First-principles data

Crystal; Space group; Case; Theory; Remark; Result
Si2Cl6 on the clean Ta-terminated (0001) surface of θ-TaN; -; coverage 1.12 per nm², intact; r²SCAN+rVV10; "the surface is metastable, as it has a lower form; at best metastable, as a reacted form is lower in r2SCAN+rVV10"; "adsorbate charge state from Bader charge analysis (net charge, electron gain negative) -0.27 e; work function change upon adsorption -1.28 eV"
monoclinic HfO2; -; La_Hf–Al_Hf center, charge -2, atom: Hf with 7 O at 2.06 to 2.30 Å, 3.3 Å from the defect; r²SCAN; -; "Hf Bader charge q (ground state) 2.62 e; Bader charge difference Δq of Hf (defective minus pristine crystal) -0.03 e"
Sc-substituted polar orthorhombic Hf0.75Zr0.25O2 with Sc on 12.5% of cation sites and 3.12% of the O sites vacant to compensate it; -; stress-free, one quasi-random Hf21Zr7Sc4O62 cell, single domain, axis 1 the long one and 3 along the polarization as counted from fluorite; LDA; "not checked against measurements; the polar phase is strongly distorted"; "elastic stiffness constant C44 70 GPa; elastic stiffness constant C55 61 GPa; elastic stiffness constant C66 95 GPa"
WN; Pm-3m; In on W's site, rich limits set by the pure elements or spontaneous vacancies, ignoring other compounds; RPBE on r²SCAN geometries; not checked against measurements; "solution energy of In under W-rich conditions, relative to bulk In 3.96 eV; solution energy of In under N-rich conditions, relative to bulk In 3.49 eV"